DFT results

formula & space group & case & theory & remark & conduction-band effective mass [mₑ] \\
\hline
ordered Cd$_{0.6}$Hg$_{0.4}$S$_{0.8}$Se$_{0.2}$ & #119 & - & HISS & - & 0.13 \\
SrAuP & #198 & - & rev-vdW-DF2 & - & 0.32 \\
FrKCl$_{2}$ & #166 & - & HSE06 & - & 0.40 \\
MoTe2 & P-6m2 & sheet, 4 layers & r2SCAN+rVV10 & doubtful & 0.55 \\